DFT results

Calculations on YCoB2O6 (P21/c) with r2SCAN+U yield a formation energy of -2.63 eV per atom.

With r2SCAN+U, we obtain for rhombohedral BiNi2O6Sc (#146) a formation energy of -1.79 eV per atom.

With r2SCAN, we obtain for rhombohedral B2Be7C3 (#160) a formation energy of -0.17 eV per atom.

With r2SCAN, we obtain for monoclinic BeHMnO5Si (#14) a formation energy of -2.41 eV per atom.

With r2SCAN, we obtain for monoclinic Ba2Ge2NiP5 (#12) a formation energy of -0.58 eV per atom.

With r2SCAN+U, we obtain for NiSc2O4 (R-3m) a formation energy of -3.02 eV per atom.

Calculations on tetragonal Cu2O4Pb (#88) with r2SCAN+U yield a formation energy of -0.91 eV per atom.

Calculations on tetragonal GaSnV2 (#129) with r2SCAN yield a formation energy of -0.06 eV per atom.